First-principles data

Formula & System & Theory & Result \\
\hline
OH-terminated Si(111) (one OH per top-layer Si) & etch step (*Si)3Si(OH) + HF(g) + H2O(g) → (*Si)2SiF(OH) + *SiH + H2O(g) (HF breaking the Si-Si back bond, with H2O as the proton's relay), supercell cross-section 1.15 nm² & r²SCAN+rVV10 & new Si-F bond length in the product 1.62 Å; new Si-H bond length in the product 1.49 Å \\
α-cristobalite SiO2(101) surface with a coverage of 4.9 Cl/nm² & etch step (*O)3SiCl + HF(g) → (*O)2SiClF + *OH (HF breaking the Si-O back bond), supercell cross-section 1.63 nm² & r²SCAN+rVV10 & new Si-F bond length in the product 1.59 Å; new O-H bond length in the product 0.96 Å \\